Simulation summary

At the r2SCAN level, hexagonal cesium lithium lutetium oxide (CsLiLu2O4) (P63mc) shows a cell volume per atom of 15.1 A^3/atom.
According to r2SCAN, tetragonal titanium niobium silicide (TiNb4Si3) (I4/mcm) has a ΔEf of -0.80 eV atom⁻¹.
According to r2SCAN, SnS grown in a hydrogen ambient (10^−2.5 bar, 700 °C, anion share 1) with Na at a doping level of 10^19.82 cm⁻³ and given a post-growth anneal at 275 °C (remark: hydrogen from H2 or its compound with the anion, whichever gives it the lower chemical potential) has a log10 p (cm^-3) of 20.43, an acceptor energy level of 0.00141 eV, a log10 dopant solubility [cm^-3] of 20.73 and a supersaturation in energy terms of -0.303 eV.
According to r2SCAN, tetragonal rubidium palladium phosphide (RbPd2P2) (P4/mmm) has a cell volume per atom of 22.8 A^3/atom.
According to DD-RSH-CAM with spin-orbit coupling, trigonal magnesium iodide (MgI2) (P-3m1) has a calculated bandgap difference (lowest direct − fundamental, DD-RSH-CAM) of 0.00 eV.
At the r2SCAN level, fluorite CdF2 shows a bulk modulus K of 113 GPa. In experiments on it, the bulk modulus is 105.4 GPa (fluorite, 295 K, adiabatic, ultrasonic pulse).
According to r2SCAN+rVV10, hexagonal BaAgBi intermetallic (P63/mmc) has a theoretical density of 7.69 g/cm3, a formation energy ΔEcp relative to the most competing phases of -53 meV atom⁻¹, a cohesive energy (E_coh) of 3.44 eV atom⁻¹ and a DOS(EF) of 0.00 per eV per atom.
According to rev-vdW-DF2, the (0001) surface of HfNCl (R-3m) has an ionization potential (IP) of 6.79 eV.
At the PBE level, orthorhombic KBaPt intermetallic (Cmcm) shows a cell volume per atom of 42.0 A^3/atom.
According to DD-r2SCANH with spin-orbit coupling, monoclinic lanthanum yttrium aluminum oxide (LaYAl2O6) (P21/m) has a calculated energy band gap of 7.16 eV.
At the PBE level, tetragonal BaAu intermetallic (I41/amd) shows a ΔEf of -0.73 eV atom⁻¹.
At the HSE06 defect energies with mass action level, MoTe2 with Nb impurities at 10^20.46 cm⁻³, grown at 800 °C under conditions corresponding to 0.4 on a scale from anion-poor (0) to anion-rich (1) shows a log10 p (cm^-3) of 20.46, a log10 dopant solubility [cm^-3] of 21.03 and a supersaturation in energy terms of -0.263 eV.